DFT results

Crystal, Space group, Case, Method, Remark, Result, measured
Al2CuCo, #139, -, PET-OMat-S (machine-learned potential), -, lowest zone-centre optic mode frequency (negative when imaginary) 129.7 cm⁻¹, -
Al3Cu4Ti, #123, -, PET-OMat-S (machine-learned potential), doubtful: it relaxed to a cell whose proportions differ from the given one's by over 8%, lowest zone-centre optic mode frequency (negative when imaginary) 78.36 cm⁻¹, -
MgSrSb, #139, -, PET-MAD-S 1.6 (machine-learned potential), -, lowest zone-centre optic mode frequency (negative when imaginary) 65.17 cm⁻¹, -
V6CSe2, #12, -, PET-OMat-S (machine-learned potential), -, lowest zone-centre optic mode frequency (negative when imaginary) 101.5 cm⁻¹, -
MgNi5As, #123, -, PET-OMat-S (machine-learned potential), -, lowest zone-centre optic mode frequency (negative when imaginary) 122.3 cm⁻¹, -
ReNi4Pd2Zn, P-4m2, -, MACE-MPA-0 (machine-learned potential), -, lowest zone-centre optic mode frequency (negative when imaginary) 106.1 cm⁻¹, -
Ga2Ni4FeMn, #123, -, r²SCAN, -, lowest zone-centre optic mode frequency (negative when imaginary) 157.2 cm⁻¹, -
AlZnZr2, #47, -, PBEsol, -, lowest zone-centre optic mode frequency (negative when imaginary) 123.2 cm⁻¹, -
TiZr3S, #221, -, MACE-MPA-0 (machine-learned potential), -, lowest zone-centre optic mode frequency (negative when imaginary) -68.15 cm⁻¹, -
BaAsBS4, #12, -, PET-MAD-S 1.6+D3(BJ) (machine-learned potential), -, lowest zone-centre optic mode frequency (negative when imaginary) 29.92 cm⁻¹, -
Cu4Ti3Nb2, #164, -, PBEsol, -, lowest zone-centre optic mode frequency (negative when imaginary) 44.54 cm⁻¹, -
HfTa4Fe, C2/m, -, SevenNet-0 (machine-learned potential), doubtful: it relaxed to a cell whose proportions differ from the given one's by over 8%, lowest zone-centre optic mode frequency (negative when imaginary) 51.96 cm⁻¹, -
Al2Co3Ta, #123, -, MACE-MPA-0 (machine-learned potential), -, lowest zone-centre optic mode frequency (negative when imaginary) 89.22 cm⁻¹, -
α-gallium fluoride, -, -, PBEsol, -, lowest zone-centre optic mode frequency (negative when imaginary) 132.4 cm⁻¹; mean high-frequency relative permittivity 2.343; static refractive index n(0) averaged over directions 1.531; refractive index difference n_e − n_o 0.010, refractive index = 1.438 (at 589 nm)
C8H12O4, P-1, at 2 GPa, rVV10, -, lowest zone-centre optic mode frequency (negative when imaginary) 95.58 cm⁻¹, -
C15 Pt2Pu, -, -, LDA, -, lowest zone-centre optic mode frequency (negative when imaginary) 51.84 cm⁻¹, -
Ni2Co3Fe3, #71, -, r²SCAN, -, lowest zone-centre optic mode frequency (negative when imaginary) 54.24 cm⁻¹, -
CuPbF4, #12, -, SevenNet-0 (machine-learned potential), -, lowest zone-centre optic mode frequency (negative when imaginary) 77.98 cm⁻¹, -
Mg2TaTi3C2, #156, -, PBEsol, -, lowest zone-centre optic mode frequency (negative when imaginary) 47.13 cm⁻¹, -
Ti3Ir2NiGa2Al, Amm2, -, SevenNet-0 (machine-learned potential), -, lowest zone-centre optic mode frequency (negative when imaginary) 58.87 cm⁻¹, -
C6H3I3, #19, at p = 6 GPa, HSE06+D3, -, lowest zone-centre optic mode frequency (negative when imaginary) 36.14 cm⁻¹, -
PtIrBaS6, #149, -, MACE-MPA-0 (machine-learned potential), -, lowest zone-centre optic mode frequency (negative when imaginary) -28.65 cm⁻¹, -
Ti4InN2S, P-6m2, -, PBEsol, -, lowest zone-centre optic mode frequency (negative when imaginary) 81.13 cm⁻¹, -
ordered MnAl1.5Ga1.5, #35, -, PET-OMat-S (machine-learned potential), -, lowest zone-centre optic mode frequency (negative when imaginary) 96.00 cm⁻¹, -
HfZr3Ti3Mg, P3m1, -, PET-MAD-S 1.6 (machine-learned potential), -, lowest zone-centre optic mode frequency (negative when imaginary) 48.62 cm⁻¹, -
AgNbGe2, #129, -, HSE06, -, lowest zone-centre optic mode frequency (negative when imaginary) 49.54 cm⁻¹, -
In2CuNaSe4, #121, -, MACE-MPA-0 (machine-learned potential), -, lowest zone-centre optic mode frequency (negative when imaginary) 45.01 cm⁻¹, -
Zn2Hg2CdS5, #160, -, SevenNet-l3i5 (machine-learned potential), -, lowest zone-centre optic mode frequency (negative when imaginary) 14.61 cm⁻¹, -
In2Sc2P3F3, #5, -, PET-MAD-S 1.6 (machine-learned potential), -, lowest zone-centre optic mode frequency (negative when imaginary) 64.12 cm⁻¹, -
BNH2, #96, at p = 2 GPa, rVV10, -, lowest zone-centre optic mode frequency (negative when imaginary) 64.86 cm⁻¹, -
H2GaCl5, #1, -, SevenNet-l3i5+D3(BJ) (machine-learned potential), -, lowest zone-centre optic mode frequency (negative when imaginary) 44.13 cm⁻¹, -
Ni2Au3Ba, #191, -, r²SCAN, -, lowest zone-centre optic mode frequency (negative when imaginary) 67.58 cm⁻¹, -